Simulation summary

Within optB88-vdW//rev-vdW-DF2, the decomposition of surface-bound CCHCHCHCHCC to surface-bound CCHCHCCHCC and hydrogen adatom on Mo(110) (remark: the same calculation in rev-vdW-DF2 missed its lab check) is found to have an activation energy from the adsorbed reactant of 0.66 eV.

Within r2SCAN+rVV10//rev-vdW-DF2, the decomposition of surface-bound CCO to surface-bound C2 and oxygen adatom on Ru(10-15) (remark: the same calculation in rev-vdW-DF2 missed its lab check) is found to have an activation energy from the adsorbed reactant of 1.22 eV.